First-principles data

Within DFT (PBE), the (11$\bar{2}$0) surface plane of rhombohedral RuLuS$_2$ (R$\bar{3}$m) (slab thickness = 3.9 Å) is found to have a density of electronic states g(E) within roughly 0.2 eV on either side of the Fermi level of 0.977 states/eV per atom.

Within DFT (PBE), the (001) surface plane of rock-salt hafnium nitride (slab thickness = 11.2 Å) is found to have a density of electronic states g(E) within roughly 0.2 eV on either side of the Fermi level of 0.311 states/eV per atom.

Within DFT (PBEsol), the (100) surface plane of tetragonal MnLiAs (P4/nmm) (slab thickness = 9.6 Å) (remark: not the ground state) is found to have a density of electronic states g(E) within roughly 0.2 eV on either side of the Fermi level of 0.494 states/eV per atom, a spin polarization around the Fermi energy of -7.28 % and a maximum spin magnetic moment on a single atom of 2.843 μ_B.

The (11$\bar{2}$0) surface plane of trigonal NiPtRu$_2$ (P3m1) (slab thickness = 6.7 Å) was studied in DFT (PBEsol), where its density of electronic states g(E) within roughly 0.2 eV on either side of the Fermi level equals 1.516 states/eV per atom.